formula  space group  case  method  result
HfTiMoCu  P4mm  -  DFT-LDA  density of states within about 0.2 eV of the Fermi energy 0.918 states/eV per atom; average electron speed at the Fermi level 3.448 10⁵ m/s
Ir2CoPt  R3m  (11-20) surface, 8.1 Å thick film  HISS  density of states within about 0.2 eV of the Fermi energy 0.407 states/eV per atom; spin polarization ratio near the Fermi energy 6.17 %; largest local spin magnetic moment μ_spin 2.487 μB
CoPt5  Cmmm  (010) surface, 17.4 Å thick film  HSE  density of states within about 0.2 eV of the Fermi energy 0.574 states/eV per atom; spin polarization ratio near the Fermi energy 9.28 %; largest local spin magnetic moment μ_spin 2.562 μB
Sc3Pt2  P-3m1  (10-10) surface, 7.9 Å thick film  r²SCAN  density of states within about 0.2 eV of the Fermi energy 0.751 states/eV per atom